Simulation summary

Task: estimate the PBEsol result for L12-ordered Fe3Pt(111) (8.5 Å thick layer).
Answer: average DOS within approximately ±0.2 eV of the Fermi level 1.260 states/eV per atom, spin polarisation of the electronic states near the Fermi level -58.30 % and maximum atom-resolved spin moment 2.782 μB

Q: What does PBEsol give for HgCd2ZnO4(11-20) (space group P3m1) (5.2 Å thick layer)?
A: The electron affinity (EA) is 4.69 eV.